Simulation summary

* C3Nb4Si MAX phase: revPBE (remark: doubtful: it includes the strain energy of another functional's geometry) formation energy -0.60 eV/atom
* C6Ti5V (C2/m, No. 12): GGA-PBEsol formation energy -0.84 eV/atom
* GeS4Sn3 (Cm, No. 8): SevenNet-0 (machine-learned potential) (remark: doubtful: it includes the strain energy of another functional's geometry) formation energy -0.29 eV/atom
* TaNbN (P4/nmm): MACE-MPA-0 (machine-learned potential) formation energy -0.74 eV/atom
* Sn2CGe (P3m1): PBE+D3 (remark: doubtful: it includes the strain energy of another functional's geometry) formation energy 0.67 eV/atom
* NbO4Ta (P2_1/c, No. 14): GGA-PBE formation energy -2.37 eV/atom
* SSe7Ta4 (Cm, No. 8): PBE+D3(BJ) formation energy -0.85 eV/atom
* CaO6PbZr2 (Pmm2, No. 25): GGA-PBE (remark: doubtful: it includes the strain energy of another functional's geometry) formation energy -2.90 eV/atom
* Co2MnNi4Pt (Pmm2, No. 25): GGA-PBEsol formation energy -0.02 eV/atom
* GaIn3S2Se2 (P3m1, No. 156): PBE+D3(BJ) formation energy -0.55 eV/atom
* Ni3RuSi8 (P4/mmm, No. 123): WC (remark: doubtful: it includes the strain energy of another functional's geometry) formation energy -0.43 eV/atom
* delta-titanium nitride: PW91 formation energy -1.80 eV/atom; vs measured: formation enthalpy -338 kJ/mol (cubic, 298 K)
* spinel MgO4Rh2: GGA-PBEsol formation energy -1.32 eV/atom
* Cr2PBr2I (Pmm2), spins ferromagnetic: DFT-LDA (remark: doubtful: it includes the strain energy of another functional's geometry) formation energy -0.36 eV/atom
* HfO8PbSi2 (I-4m2, No. 119): GGA-PBE formation energy -2.44 eV/atom
* Mo2W3 (Fmmm, No. 69): AM05 (remark: doubtful: it includes the strain energy of another functional's geometry) formation energy 0.00 eV/atom